AgF2H(11-20) [R-3m, no. 166], 3.7 Å film by HSE06@PBE -> calculated smallest direct gap 4.520 eV
ordered Cd0.6Hg0.4S0.2Te0.8 [Cm, no. 8] by PBEsol -> energy of mixing from Hg5STe4 and Cd5STe4 in the Imm2 structure 6.608 meV/atom
GeSb2Se4 [R3m, no. 160], nanosheet, 1 layer by HSE06 (remark: doubtful) -> calculated smallest direct gap 0.623 eV
MoO8Sn3 [Cmmm, no. 65] by r2SCAN (remark: doubtful: it includes the strain energy of another functional's geometry) -> formation energy -1.88 eV per atom
B6P4SbAs [C222] by GFN1-xTB (tight binding) -> volume 12.8 Å³ per atom
Al2Ga2N3P [P3m1, no. 156], neutral vacant P site (Vac(P)), 32-atom cell by PBE+D4 -> density of states within about 0.4 eV of the Fermi level 0.110 states/eV per atom
PtS4V [P-3m1, no. 164], substitutional Fe impurity at the Pt site (Fe(Pt)), 1 in 4 by rev-vdW-DF2 -> density of states within about 0.4 eV of the Fermi level 0.590 states/eV per atom, spin polarisation near the Fermi level 24.31 %, net spin moment of the cell 5.569 μB, largest spin moment on one atom 1.343 μB
GeSiTa(010) [Fdd2, no. 43], 4.4 Å film by LDA -> density of states within about 0.2 eV of the Fermi level 0.575 states/eV per atom
GaO4P(110) [C2221, no. 20], 4.8 Å film by PBE (remark: doubtful: it includes the strain energy of another functional's geometry) -> surface energy 0.48 J/m²
VP, (10-10) film, about 8 Å thick by PBE -> density of states within about 0.2 eV of the Fermi level 0.921 states/eV per atom
molysite (Cl3Fe) by HSE06 (remark: not the ground state) -> magnetic moment 1.25 μB per atom
Hg3Li [P63/mmc, no. 194], substitutional Cd impurity at the Li site (Cd(Li)), under +1.2% of biaxial strain in the (0001) plane, 1 in 6 by PBEsol -> density of states within about 0.4 eV of the Fermi level 0.282 states/eV per atom
graphite (C) [P63/mmc, no. 194], Li substitutional (Li(C)) (site 1 of 2), 1 in 48 by r2SCAN (remark: doubtful: the moment doesn't fit the electron count, so bands are partly filled on this k-mesh) -> net spin moment of the cell 1.249 μB, largest spin moment on one atom 0.194 μB
ZrSn2GeSi2N8 [Pm] by MACE-MPA-0+D3(BJ) (machine-learned potential) -> highest zone-centre vibration of the computed cell 834.2 cm⁻¹
Bi3SbTe6 [Pm, no. 6] by r2SCAN+D3(BJ) -> mean spacing of the layers 10.45 Å
IrRuSnZn [P4mm, no. 99] by PBEsol -> density of states within about 0.2 eV of the Fermi level 0.376 states/eV per atom, mean Fermi velocity 5.724 10⁵ m/s, shear modulus (Hill average) 87.41 GPa, Young's modulus (Hill average) 230.7 GPa, elastic constant C11 302.8 GPa, elastic constant C12 172.2 GPa
Fe6Ge4Li [R-3m, no. 166] by LAK -> density of states within about 0.4 eV of the Fermi level 0.354 states/eV per atom, spin polarisation near the Fermi level -11.59 %, largest spin moment on one atom 2.591 μB
ordered Mg0.5Zn0.5Se(110) [P4/mmm, no. 123], 10.9 Å film by r2SCAN -> electron affinity 5.13 eV
Ag8CsY(010) [C2/m, no. 12], 9.4 Å film by PBE -> calculated band gap 0.00 eV
NaAgPdH4 [I-4m2] by PBE -> highest zone-centre vibration of the computed cell 1793 cm⁻¹
Co6PdPtSi8 [R3, no. 146] by PBE -> density of states within about 0.4 eV of the Fermi level 0.353 states/eV per atom
Al2Cu [P-3m1], neutral C interstitial, 27-atom cell, Al-rich by PBEsol (remark: doubtful) -> formation energy 1.59 eV
Ga2SeS, neutral S-on-Se antisite in a sheet, 32-atom cell by PBE+D3 -> electron affinity 4.08 eV
B20 MnSi(001) [P213, no. 198], 4.5 Å film by PBE -> mean distance to the nearest neighbour 2.358 Å, distance between the film's outermost nuclei 3.040 Å, shortest distance between two atoms 2.329 Å